First-principles data

With DFT-r2SCAN, we obtain for ThPu2N4 [Cmcm] a DOS at E_F with SOC of 0.19 per eV per atom.
With DFT-r2SCAN, we obtain for Ba2Au2Al6Ge3 [I4mm] a DOS at E_F with SOC of 0.24 per eV per atom.
With DFT-r2SCAN, we obtain for L12 Ti3Hg a DOS at E_F with SOC of 0.60 per eV per atom.
With r²SCAN+rVV10, we obtain for Ba5RhSb2 [Pbam] a DOS at E_F with SOC of 0.20 per eV per atom.
Calculations on Hf6NiGe2 [P-62m] with DFT-r2SCAN yield a DOS at E_F with SOC of 0.77 per eV per atom.
With DFT-r2SCAN, we obtain for Y2AuGe [P21/m] a DOS at E_F with SOC of 0.67 per eV per atom.
With r²SCAN+rVV10, we obtain for Cs2LaPaS4 [P2/m] a DOS at E_F with SOC of 0.50 per eV per atom.
Calculations on Y3RhTe [P21/m] with r²SCAN+rVV10 yield a DOS at E_F with SOC of 0.67 per eV per atom.